DFT results

scalar-relativistic LDA predicts that a neutral Mg atom interacting with a neutral Hf atom in vacuum (lowest state found, referenced to the free atoms) (remark: not checked against measurements) has an interaction energy at a separation of 0.6 Å of 676.8 eV, an interaction energy at a separation of 0.7 Å of 389.6 eV and an interaction energy at a separation of 0.8 Å of 239.9 eV.
scalar-relativistic r2SCAN predicts that an isolated pair of neutral Ti and La atoms (lowest electronic state found, relative to the separate atoms) (remark: not checked against measurements; r2SCAN's free Ti atom has a configuration that isn't the lowest in CCSD(T); r2SCAN's free La atom has a configuration that isn't the lowest in CCSD(T)) has an interaction energy at a separation of 1 Å of 159.3 eV, an interaction energy at a separation of 1.1 Å of 101.8 eV, an interaction energy at a separation of 1.2 Å of 66.54 eV, an interaction energy at a separation of 1.3 Å of 43.16 eV, an interaction energy at a separation of 1.4 Å of 27.46 eV and an interaction energy at a separation of 1.5 Å of 17.02 eV.
scalar-relativistic Hartree-Fock predicts that a neutral Ni atom interacting with a neutral Kr atom in vacuum (lowest state found, referenced to the free atoms) (remark: not checked against measurements) has an interaction energy at a separation of 1.2 Å of 46.43 eV, an interaction energy at a separation of 1.3 Å of 31.62 eV, an interaction energy at a separation of 1.4 Å of 22.13 eV, an interaction energy at a separation of 1.5 Å of 15.66 eV, an interaction energy at a separation of 1.6 Å of 11.05 eV and an interaction energy at a separation of 1.8 Å of 6.025 eV.
scalar-relativistic PBE0 predicts that an isolated pair of neutral In and Os atoms (lowest electronic state found, relative to the separate atoms) (remark: not checked against measurements; lacks spin-orbit coupling, which matters here) has an interaction energy at a separation of 1.1 Å of 182.1 eV, an interaction energy at a separation of 1.2 Å of 118.2 eV, an interaction energy at a separation of 1.3 Å of 77.05 eV, an interaction energy at a separation of 1.4 Å of 50.37 eV, an interaction energy at a separation of 1.5 Å of 33.02 eV and an interaction energy at a separation of 1.6 Å of 21.37 eV.
scalar-relativistic CCSD(T) predicts that a neutral P atom interacting with a neutral Zr atom in vacuum (lowest state found, referenced to the free atoms) (remark: not checked against measurements) has an interaction energy at a separation of 2 Å of -3.102 eV.
scalar-relativistic CCSD(T) predicts that a neutral Na atom interacting with a neutral Ge atom in vacuum (lowest state found, referenced to the free atoms) (remark: not checked against measurements) has an interaction energy at a separation of 0.15 Å of 11673.2 eV, an interaction energy at a separation of 0.2 Å of 6739.4 eV, an interaction energy at a separation of 0.25 Å of 4297.8 eV, an interaction energy at a separation of 0.3 Å of 2816.0 eV, an interaction energy at a separation of 0.35 Å of 1908.8 eV and an interaction energy at a separation of 0.4 Å of 1334.9 eV.
scalar-relativistic ωB97M-V gives a neutral Cl atom interacting with a neutral I atom in vacuum (lowest state found, referenced to the free atoms) (remark: not checked against measurements) an interaction energy at a separation of 0.6 Å of 960.4 eV, an interaction energy at a separation of 0.7 Å of 577.0 eV, an interaction energy at a separation of 0.8 Å of 365.0 eV, an interaction energy at a separation of 0.9 Å of 242.9 eV, an interaction energy at a separation of 1 Å of 164.5 eV and an interaction energy at a separation of 1.1 Å of 112.2 eV.
scalar-relativistic LDA gives a neutral Cl atom interacting with a neutral Ag atom in vacuum (lowest state found, referenced to the free atoms) (remark: not checked against measurements) an interaction energy at a separation of 1.2 Å of 41.96 eV, an interaction energy at a separation of 1.3 Å of 25.88 eV, an interaction energy at a separation of 1.4 Å of 15.25 eV, an interaction energy at a separation of 1.5 Å of 8.176 eV, an interaction energy at a separation of 1.6 Å of 3.495 eV and an interaction energy at a separation of 1.8 Å of -1.494 eV.
scalar-relativistic r2SCAN gives the isolated neutral Ca–Ca diatomic system (lowest state found, referenced to the free atoms) (remark: not checked against measurements) an interaction energy at a separation of 1.1 Å of 64.40 eV, an interaction energy at a separation of 1.2 Å of 45.24 eV, an interaction energy at a separation of 1.3 Å of 32.04 eV, an interaction energy at a separation of 1.4 Å of 22.81 eV, an interaction energy at a separation of 1.5 Å of 16.32 eV and an interaction energy at a separation of 1.6 Å of 11.76 eV.
scalar-relativistic CCSD(T) predicts that a neutral V atom interacting with a neutral Zr atom in vacuum (lowest state found, referenced to the free atoms) (remark: not checked against measurements; less sure, as one determinant describes the pair poorly) has an interaction energy at a separation of 0.8 Å of 304.0 eV, an interaction energy at a separation of 1.5 Å of 5.843 eV and an interaction energy at a separation of 1.8 Å of -1.378 eV.
scalar-relativistic LDA gives a neutral Ne atom interacting with a neutral Sb atom in vacuum (lowest state found, referenced to the free atoms) (remark: not checked against measurements) an interaction energy at a separation of 0.2 Å of 9245.1 eV, an interaction energy at a separation of 0.25 Å of 5687.4 eV, an interaction energy at a separation of 0.3 Å of 3750.6 eV, an interaction energy at a separation of 0.35 Å of 2614.4 eV, an interaction energy at a separation of 0.4 Å of 1873.2 eV and an interaction energy at a separation of 0.45 Å of 1354.7 eV.
scalar-relativistic PBE0 gives an isolated pair of neutral Mo and Bi atoms (lowest electronic state found, relative to the separate atoms) (remark: not checked against measurements) an interaction energy at a separation of 0.9 Å of 474.1 eV, an interaction energy at a separation of 1 Å of 302.8 eV and an interaction energy at a separation of 1.1 Å of 199.3 eV.